At the r²SCAN+D3(BJ) level, tetragonal GaN in P42/mnm (remark: doubtful: it includes the strain energy of another functional's geometry) shows a total energy per atom referenced to the wurtzite (B4) structure of 66.13 meV per atom.

According to RPA@r²SCAN, zinc-blende BeS has a total energy per atom referenced to the wurtzite (B4) structure of -5.21 meV per atom.